Calculations on a (010)-oriented surface of CN (space group #58) (10.6-Å-thick slab) with TASK (remark: doubtful) yield a work function φ of 3.94 eV.
Calculations on Sc substituting for In in rock-salt InSe (space group Fm-3m) (12.5% Sc) with r2SCAN meta-GGA (remark: doubtful: the k-mesh, or the interpolation on it, may be too coarse) yield a mean density of states in a window of roughly ±0.4 eV centred on E_F of 0.385 states/eV per atom.
Calculations on Sr₃PtIn₃Sn₂ (space group #157) with WC yield a mean density of states in a window of roughly ±0.4 eV centred on E_F of 0.420 states/eV per atom.
With GGA-PBEsol, we obtain for HgAl2Ga2Sb4Te (space group Pm) a mean atomic volume of 29.9 Å³/atom.